Simulation summary

α-cristobalite SiO$_2$(101) surface with 4.9 single silanol groups per nm², O atom (bonded to C and Hf; one of 4 alike) of intact adsorbed Hf(OEt)4, at a coverage of 0.61/nm² by HSE06 ΔSCF on r2SCAN+rVV10 geometries (remark: its lab check passed, but had no case like this; at best metastable, as a reacted form is lower) → core-level O 1s binding energy (from the vacuum level of the adsorbate-free surface, calibrated to one measured line) 536.54 eV, core-level O 1s binding-energy shift (relative to the substrate's own line) -1.41 eV